First-principles data

Compound, Space group, Case, Theory, Remark, Result
PdMnO2, R-3m, on the lattice of PdCoO2, TM, -, electronic density of states near the Fermi level (within about 0.2 eV) 0.395 states/eV per atom; average v_F 3.162 10⁵ m/s; spin polarization around the Fermi energy -64.87 %; maximum local spin moment 2.068 μ_B
monoclinic IrNaSeS, Cm, -, SCAN+rVV10, -, enthalpy of mixing ΔH_mix from the R-3m end members NaIrS2 and NaIrSe2 8.820 meV atom⁻¹
monoclinic WTa2, C2/m, -, r2SCAN meta-GGA, without LO-TO splitting, ω_max(Γ) 189 cm^-1
tetragonal Cu2TiSb, P4/mmm, -, BLYP, -, electronic density of states near the Fermi level (within about 0.2 eV) 0.539 states/eV per atom; average v_F 3.916 10⁵ m/s
ZnHfO3, R3c, -, r2SCAN meta-GGA, -, V/N 11.5 A^3/atom
rhombohedral Al3CuNbTi, R3m, -, r2SCAN meta-GGA, -, theoretical density 5.248 g/cm³; average nearest-neighbor distance 2.621 Å; mean nearest-neighbour (NN) distance of niobium for a coordination number of 16 2.986 Å; mean nearest-neighbour (NN) distance of titanium for a coordination number of 16 2.987 Å
tetragonal VTi2Si2, P4/mbm, -, DFT-LDA, -, electronic density of states near the Fermi level (within about 0.2 eV) 0.535 states/eV per atom
monoclinic ordered MgSe0.5S1.5, Pm, -, PET-MAD-S 1.6 (machine-learned potential), -, bulk modulus 59 GPa